compound, symmetry, system, method, remark, result
Cl₃V, P-31m, -, PBEsol+DMFT, -, largest lasting moment of a d shell in the paramagnet 2.018 μB; largest instantaneous moment of a d shell 2.246 μB
Pt₂Se₁₀Zr₃, C2/m, -, PET-MAD-S 1.6+D3(BJ) (machine-learned potential), -, shear modulus (Hill average) 16.95 GPa; Young's modulus (Hill average) 43.33 GPa; highest zone-centre vibration of the computed cell 252.7 cm⁻¹; Poisson's ratio (Hill average) 0.278
Au₃In₃Sn₂, -, "(110) thin film, ~10 Å slab cut parallel to {110} of the tetragonal parent structure, with Sb occupying the outermost In sites", OFR2, -, density of states within about 0.2 eV of the Fermi level 0.390 states/eV per atom
PuIn, P4/mmm, "(110) surface, 8.8 Å film", DFT-PBEsol, -, net moment 2.87 μB/atom
monoclinic LaO₄Ta, -, "S-on-O substitution (site 4 of 4), substituted fraction x = 1/16", DFT (LDA), doubtful: it includes the strain energy of another functional's geometry, substitution energy 3.99 eV
PdAuSnSb, P3m1, -, DFT-PBEsol, -, lowest optical phonon at the zone centre (negative if imaginary) 66.29 cm⁻¹
Co₅Te₆, R-3, "(10-11) surface plane, t_film = 10.8 Å", DFT (LDA), -, density of states within about 0.2 eV of the Fermi level 0.912 states/eV per atom
P₂S₃SbY₆, C2/m, "Te-on-P substitution, dopant: Te, 12.5%", DFT (r2SCAN), -, lattice constant a 17.64 Å; lattice constant b 4.045 Å; lattice constant c 8.101 Å; mean distance from the doped site to its 6 nearest neighbours 3.027 Å; change in volume per atom 1.110 %
ScZrSnC, P-6m2, -, HSE03, -, density of states within about 0.2 eV of the Fermi level 0.293 states/eV per atom
Al₂CoPd₄Pt₂, Cm, -, DFT (r2SCAN), -, largest spin moment on one atom 2.135 μB
Pt6Cu5Sb, Immm, "(001) surface, 11.9 Å film", hybrid DFT (HSE06), doubtful: it includes the strain energy of another functional's geometry, surface energy 1.88 J/m2
Bi₂Ge₃O₉, P6₃/m, "Ti-on-Bi substitution, substituted fraction x = 1/4", HSE06+D3(BJ), -, calculated gap between filled and empty levels 2.863 eV; net spin moment of the cell 1 μB; largest spin moment on one atom 0.857 μB